DFT results

Q: What does r2SCAN+D3(BJ) give for the As_{Se} defect in Bi₂S₂Se (Immm, no. 71) (20% As) (remark: doubtful: the cells may differ in a second way, such as a distortion that only some of them made, so their differences needn't come from the stated change)?
A: The computed maximum gap around the Fermi energy is 0.590 eV and the computed energy gap between occupied and unoccupied states is 0.590 eV.